| Compound | Case | Theory | Remark | Result |
|---|---|---|---|---|
| O vacancy near the SiO<sub>2</sub>/Si<sub>0.75</sub>Ge<sub>0.25</sub>(110) interface, Si<sub>0.75</sub>Ge<sub>0.25</sub> coherently strained to Si | 3.4 Å into the amorphous SiO2 from interface 2, at a site bonded to 2 Si | HISS | one site in one model; one charge is only metastable; the carrier is trapped on other atoms nearby; its rebonding leaves an atom further out short of a bond; the same calculation in HSE06 missed its lab check | Fermi level position above the Si<sub>0.75</sub>Ge<sub>0.25</sub> VBM where the stable charge state changes between +1 and 0 -0.78 eV |
| In on Si's site with added H near the interface of pseudomorphic Si0.75Ge0.25 on Si(001) | 3.4 Å into the Si from interface 1 | r2SCAN | one site in one model; one charge is only metastable; the passivant doesn't stay bonded at the defect; the same calculation in HSE06 missed its lab check | Fermi level position above the Si<sub>0.75</sub>Ge<sub>0.25</sub> VBM where the stable charge state changes between 0 and -1 1.48 eV; Fermi level position above the Si<sub>0.75</sub>Ge<sub>0.25</sub> VBM where the stable charge state changes between 0 and -2 0.91 eV |
| V_Si near the interface of HfO<sub>2</sub> over SiO<sub>2</sub> on Si<sub>0.75</sub>Ge<sub>0.25</sub>(001) biaxially strained to Si | 1.6 Å into the Si0.75Ge0.25 from interface 4, the lower (001) face of Si0.75Ge0.25 against SiO2, at a site bonded to 4 Si | TASK | one site in one model; one charge is only metastable; the defect moves or rebonds away from this site; includes a wider rearrangement of the stack; the same calculation in HSE06 missed its lab check | Fermi level position above the Si<sub>0.75</sub>Ge<sub>0.25</sub> VBM where the stable charge state changes between +2 and +1 -0.35 eV |